Q: What does r2SCAN meta-GGA give for Ni-substituting W at the [001] symmetric tilt Σ5 (310) grain boundary in CsCl-type NiAl (Ni-site substitution, d = 1.2 Å from the GB plane, GB area per solute 0.78 nm²) (remark: not checked against measurements)?
A: The E_seg relative to a substitutional site in bulk NiAl (negative if bound) is -0.57 eV.